Relaxed structures from a DFT study of one impact of a neutral 50 eV Ar atom on bare Mo(110); incident along the normal, aimed at a point 0.1 Å from the highest Mo atom, on a line that passes 0.10 Å from Mo at the top and 1.47 Å from Mo 2.1 Å below the top

They can include metastable forms, forms that only their symmetry keeps from distorting, and reference structures, such as a clean host or a free molecule. Many lattices were held, and may come from another functional. Learned potentials proposed many of the starting structures, and made any amorphous part.

A slab after an impact (130 Mo atoms), relaxed in r2SCAN with the first 26 atoms held:
130
Lattice="8.5316 -10.7249 0 13.7454 4.0218 0 0 0 22.8" pbc="T T F"
Mo 9.954 -10.055 2
Mo 7.584 -8.714 2
Mo 12.797 -8.714 2
Mo 10.428 -7.373 2
Mo 15.641 -7.373 2
Mo 8.058 -6.033 2
Mo 13.271 -6.033 2
Mo 18.485 -6.033 2
Mo 5.688 -4.692 2
Mo 10.902 -4.692 2
Mo 16.115 -4.692 2
Mo 3.318 -3.352 2
Mo 8.532 -3.352 2
Mo 13.745 -3.352 2
Mo 18.959 -3.352 2
Mo 6.162 -2.011 2
Mo 11.375 -2.011 2
Mo 16.589 -2.011 2
Mo 3.792 -0.67 2
Mo 9.006 -0.67 2
Mo 14.219 -0.67 2
Mo 6.636 0.67 2
Mo 11.849 0.67 2
Mo 9.479 2.011 2
Mo 14.693 2.011 2
Mo 12.323 3.352 2
Mo 11.373 -9.383 4.124
Mo 9.009 -8.048 4.118
Mo 14.218 -8.042 4.117
Mo 6.634 -6.707 4.116
Mo 11.853 -6.705 4.122
Mo 17.064 -6.704 4.119
Mo 4.267 -5.362 4.116
Mo 9.482 -5.362 4.115
Mo 14.695 -5.36 4.112
Mo 19.908 -5.369 4.121
Mo 7.11 -4.023 4.113
Mo 12.324 -4.019 4.118
Mo 17.536 -4.023 4.117
Mo 4.741 -2.683 4.12
Mo 9.953 -2.679 4.109
Mo 15.168 -2.679 4.113
Mo 2.371 -1.337 4.121
Mo 7.58 -1.34 4.123
Mo 12.797 -1.338 4.117
Mo 0.003 0.001 4.126
Mo 5.209 0.002 4.113
Mo 10.428 0.001 4.115
Mo 15.64 -0.001 4.117
Mo 8.058 1.338 4.121
Mo 13.27 1.35 4.126
Mo 10.9 2.679 4.117
Mo 15.636 -7.367 6.343
Mo 9.483 2.015 6.342
Mo 9.944 -10.065 6.382
Mo 7.581 -8.702 6.359
Mo 12.791 -8.721 6.374
Mo 10.424 -7.376 6.363
Mo 8.057 -6.031 6.369
Mo 13.271 -6.03 6.357
Mo 18.489 -6.033 6.361
Mo 5.686 -4.694 6.356
Mo 10.902 -4.683 6.352
Mo 16.118 -4.691 6.355
Mo 3.318 -3.354 6.371
Mo 8.532 -3.357 6.363
Mo 18.959 -3.357 6.357
Mo 13.745 -3.345 6.359
Mo 6.162 -2.008 6.356
Mo 11.375 -2.005 6.361
Mo 16.592 -2.013 6.363
Mo 3.791 -0.673 6.364
Mo 9.007 -0.681 6.359
Mo 14.22 -0.671 6.35
Mo 6.634 0.681 6.366
Mo 11.85 0.677 6.366
Mo 14.697 2.004 6.356
Mo 12.332 3.357 6.373
Mo 11.375 -9.374 8.618
Mo 9.018 -8.066 8.626
Mo 14.205 -8.028 8.611
Mo 6.634 -6.691 8.591
Mo 11.843 -6.685 8.591
Mo 17.053 -6.706 8.607
Mo 9.483 -5.375 8.593
Mo 19.912 -5.352 8.601
Mo 14.703 -5.349 8.599
Mo 7.102 -4.014 8.61
Mo 12.327 -4.019 8.594
Mo 17.557 -4.037 8.619
Mo 4.742 -2.699 8.595
Mo 9.959 -2.691 8.605
Mo 15.168 -2.662 8.603
Mo 18.02 -1.356 8.607
Mo 2.361 -1.322 8.636
Mo 7.585 -1.343 8.605
Mo 12.788 -1.325 8.613
Mo 0.053 0.017 8.577
Mo 5.202 -0.02 8.61
Mo 10.413 0.009 8.603
Mo 15.641 0 8.595
Mo 8.022 1.324 8.575
Mo 13.29 1.331 8.601
Mo 10.888 2.681 8.586
Mo 7.498 -8.671 10.679
Mo 12.829 -8.678 10.672
Mo 10.445 -7.314 10.686
Mo 15.636 -7.326 10.738
Mo 8.069 -6.021 10.728
Mo 13.287 -5.973 10.713
Mo 5.686 -4.706 10.721
Mo 10.932 -4.74 10.732
Mo 16.11 -4.671 10.729
Mo 3.302 -3.362 10.727
Mo 8.554 -3.388 10.695
Mo 13.754 -3.375 10.748
Mo 18.984 -3.391 10.737
Mo 6.125 -1.998 10.73
Mo 11.388 -1.978 10.705
Mo 16.568 -1.985 10.733
Mo 3.854 -0.711 10.683
Mo 9.011 -0.695 10.731
Mo 14.205 -0.624 10.732
Mo 6.675 0.692 10.669
Mo 14.699 1.922 10.722
Mo 12.299 3.328 10.686
Mo 11.833 0.67 10.842
Mo 9.48 2.019 10.769
Mo 18.467 -6.069 10.871
Mo 10.901 2.711 12.539
